Calculated properties

[LDA] LaY4Al2, (11-20)-oriented film, slab thickness of about 8 Å, indexed in the ordered cell, Al atoms nearest the surface replaced with Cd: work function Φ = 3.52 eV
[HSE06] CoAg3Cu2 in C2/m, (100) surface, 16.4 Å film (remark: doubtful): work function Φ = 4.20 eV
[GGA-PBEsol] Rh, (0001)-oriented film, t ≈ 13 Å, outermost Rh atoms replaced with Ru: work function Φ = 5.27 eV
[r²SCAN] Mg4Rh2SnGe(11-20) slab in #187, 8.8 Å thick film: work function Φ = 4.16 eV
[optB86b-vdW] PdAu2Al6(001) slab in #71, 12.6 Å thick film: work function Φ = 4.66 eV
[HSE06] Hf3Cu4Si2 in P-62m, (10-10) surface, 5.4 Å film: work function Φ = 3.49 eV
[GGA-PBEsol] NiCu5(100) slab in #12, 15.0 Å thick film: work function Φ = 4.52 eV
[r²SCAN] TaNbGe in Pnma, (001) surface, 8.4 Å film: work function Φ = 4.33 eV
[r²SCAN] CaAuInGa(110) slab in #36, 8.3 Å thick film: work function Φ = 2.99 eV
[mBEEF] InAsS3, neutral As-on-S antisite (next to 2 As and 1 In) in a sheet, 20-atom cell (remark: doubtful): work function Φ = 6.07 eV
[HSE06] Pt3Ag7, (110)-oriented film, ~9 Å thick ({111} of the parent cubic lattice): work function Φ = 4.75 eV
[vdW-DF3-opt2] Sc3CuAl2(101) slab in #123, 9.2 Å thick film: work function Φ = 3.84 eV
[HISS] Fe2PdAl2B2(100) slab in #65, 5.8 Å thick film (remark: doubtful): work function Φ = 4.29 eV
[r²SCAN] YbPdZn in Pnma, (001) surface, 15.6 Å film: work function Φ = 2.85 eV
[HSE06] Rh5Ge2Si in Pbam, (100) surface, 5.4 Å film: work function Φ = 4.56 eV
[GGA-PBEsol] LaAu2Zn2(100) slab in #139, 8.2 Å thick film: work function Φ = 3.78 eV
[WC] ZrCu3(0001) slab in #194, 10.4 Å thick film: work function Φ = 4.25 eV
[MS-B86bl] RhCoAl2(110) slab in #225, 8.2 Å thick film: work function Φ = 4.79 eV
[LDA] Cu6Zn in R-3, (10-11) surface, 8.5 Å film: work function Φ = 4.65 eV
[r2SCAN+rVV10] ScRh2Si2(100) slab in #139, 5.9 Å thick film: work function Φ = 4.56 eV
[HISS] ZrNb2N(101) slab in #129, 9.4 Å thick film: work function Φ = 3.70 eV
[HSE06] Ni2Zn2Ge, (10-10)-oriented film, slab thickness of about 14 Å, indexed in the ordered cell, Ni atoms nearest the surface replaced with Pd: work function Φ = 4.34 eV
[r2SCAN+SOC] Rh4Pt5Zn(110) slab in #123, 7.7 Å thick film: work function Φ = 5.31 eV
[HSE06] RuCoNi(110) slab in #107, 10.8 Å thick film (remark: doubtful): work function Φ = 4.26 eV